DFT results

Crystal & Symmetry & System & Functional & Remark & Result & experiment \\
\hline
SnSiO4 & I41/amd & - & r²SCAN & - & formation energy -2.29 eV per atom & - \\
CaHf₂SiO₇ & Cmcm & - & HSE & - & theoretical band gap 5.97 eV & - \\
CaGeO3 & R-3 & - & HSE & - & theoretical least direct gap 6.19 eV; theoretical band gap with spin-orbit coupling 5.82 eV; density 4.62 g/cm³; energy above competing phases 96 meV/atom & CaGeO3 (perovskite, Pnma): density 5.17 g/cm³ \\
TaGa₂ (112) surface & I4/mmm & - & r²SCAN & perhaps lowered by a distortion & surface energy 0.83 J/m² & - \\
PbCdBr₄ (101̄) surface & P2/c & - & r2SCAN+rVV10 & - & surface energy 0.25 J/m² & - \\
DyCoSn & Pnma & - & r²SCAN & 4f moments left out & net magnetic moment 0.00 μB per atom & - \\
BaCaSiO₄ & Pnma & - & r²SCAN & - & bulk modulus 88 GPa & - \\
rock-salt ScP & Fm-3m & - & r2SCAN+rVV10 & - & shear modulus 71 GPa; Young's modulus 174 GPa & - \\
LiSr7Ir16O48 & P31m & (10-11) surface & r²SCAN & may be polar & surface energy 0.83 J/m² & - \\
Ge9Se16F4 & I-4 & - & r2SCAN+rVV10 & - & bulk modulus 16 GPa & - \\
Ti8SnSi15O48 & P1 & - & r2SCANh & - & volume 11.7 Å³ per atom & - \\
SrCa₂Al₆C₆ & P3̄m1 & - & r²SCAN & - & density 3.33 g/cm³; energy above competing phases 2 meV/atom; cohesive energy 5.19 eV/atom & - \\